Sc2Ti2N3 (P-1), S substituting for N (next to 3 Sc and 3 Ti), 1 in 15 by r2SCAN+D3(BJ)-ATM -> density of states within about 0.4 eV of the Fermi level 0.391 states/eV per atom
In3Al2AsSb4 (C2) by HISS -> calculated smallest direct gap 1.328 eV
Pt4Pd5Zn4 (I4/m) by PET-OMat-S (machine-learned potential) -> shear modulus (Hill average) 49.83 GPa, Young's modulus (Hill average) 135.9 GPa, elastic constant C11 207.4 GPa, elastic constant C12 139.8 GPa, elastic constant C13 145.9 GPa, elastic constant C33 219.2 GPa
MgSc2Fe (P4/mmm) by HSEsol (remark: doubtful) -> mean Fermi velocity 3.962 10⁵ m/s
In5PAs3Sb(010) slab (Imm2), 8.7-Å-thick slab by HSE (remark: doubtful: it includes the strain energy of another functional's geometry) -> surface energy 0.50 J/m2
Ge2Si3 (Imma), gallium dopant on a silicon site (site 1 of 3), doped with 8.33% gallium by MS0 -> calculated widest gap near the Fermi level 0.780 eV, calculated gap between filled and empty levels 0.000 eV
Hf8CN5 (P1), oxygen dopant on a nitrogen site (site 4 of 5), 1/10 substitution by r2SCAN+rVV10 -> substitution energy -1.41 eV
K6Pt3Ge2C16N18 (P1), closely spaced dopants by PET-OMAD-S (machine-learned potential) -> interaction energy of the pair (negative for attraction) -0.015 eV
Rb2TcBr2I4(001) slab (C2/m), 12.6-Å-thick slab by HSE (remark: doubtful: it includes the strain energy of another functional's geometry) -> surface energy 0.05 J/m2
TiAuZn2 (F-43m) by HSE (remark: doubtful: it includes the strain energy of another functional's geometry) -> energy of formation -0.25 eV/atom
Ca2PtAu (P21/m), (100) surface, 10.8 Å film by GGA-PBEsol -> surface energy 0.61 J/m2
W3Mo5 (Im-3m), neutral Mo vacancy (next to 8 Mo), 32-atom cell by r2SCAN+SOC -> density of states within about 0.4 eV of the Fermi level 0.524 states/eV per atom
HfTa2Nb3N6 (P-6m2), sulfur dopant on a nitrogen site (next to 6 Nb), 1/24 substitution by MACE-MPA-0 (machine-learned potential) -> substitution energy 2.83 eV
palladium diselenide, (11-20)-oriented film, ~8 Å thick, outermost Pd replaced by Mo by HISS -> calculated band gap 0.00 eV
Al5AsSb4(100) slab (Imm2), 8.6-Å-thick slab by HSE -> ionization energy 5.40 eV
Au2SbTe(11-20) slab (R-3m), 6.1-Å-thick slab by DFT-LDA -> density of states within about 0.2 eV of the Fermi level 0.408 states/eV per atom